Computed values

Compound & Space group & Case & Functional & Remark & Work function [eV] \\
\hline
intermetallic Mg4Pd3Au & R-3m & (11-20) slab, 9.0 Å film & HSE & - & 4.07 \\
intermetallic NbNi3 & R-3m & (0001) slab, 19.2 Å film & HSE & - & 4.93 \\
intermetallic PtCu3Zn & C2/m & (001) slab, 16.5 Å film & r²SCAN & - & 4.21 \\
PtTa2S4Se2 & C2/m & sheet, 1 layer & r2SCAN+SOC & - & 5.25 \\
Pd2La2SiAs & P-6m2 & (11-20) slab, 4.3 Å film & optPBE-vdW & - & 3.85 \\
intermetallic Ag2Cu3Al8 & Cmmm & (110) slab, 6.8 Å film & GGA-PBEsol & - & 4.42 \\
Sc6C2Bi3 & I4/mmm & (101) slab, 13.0 Å film & GGA-PBEsol & - & 3.31 \\
intermetallic Sr6Rh2Ag & P-31m & (10-10) slab, 12.7 Å film & r2SCAN+SOC & - & 2.35 \\
intermetallic Mg3ScNi4 & P4/mmm & (110) slab, 6.5 Å film & r²SCAN & - & 4.07 \\
AmOBr (americium oxybromide) & - & isolated sheet & r²SCAN & doubtful & 5.30 \\
intermetallic AuSn4 & - & (010) thin film, about 12 Å thick & r²SCAN & - & 4.09 \\
intermetallic Ag3Al7 & - & (110) thin film, about 12 Å thick ({551} on the underlying cubic axes), with Sn for the outermost Al & optB88-vdW & - & 4.30 \\
intermetallic Nb2Cu & - & (001) thin film, about 9 Å thick & GGA-PBEsol & - & 3.74 \\
intermetallic MgSc2Mn & P4/mmm & (110) slab, 4.5 Å film & HSE & doubtful & 3.40 \\
intermetallic Mn3Fe2Co & Cmm2 & (010) slab, 5.9 Å film & r²SCAN & - & 4.20 \\
Hf2TaTe6 (hafnium tantalum telluride) & C2/m & isolated sheet, 1 layer & r2SCAN+D3(BJ) & - & 4.63 \\